DFT results

crystal	space group	functional	κ_L along the highest-κ direction at room temperature (r2SCAN, BTE) [W/(m K)]
Na2AuSb	Cmcm, no. 63	r²SCAN	0.91
InTe	P63/mmc	r2SCAN+rVV10	7.75
MgZn2BeO4	I-42m	r²SCAN	30.22
Li2CuSb	F-43m, no. 216	r²SCAN	3.88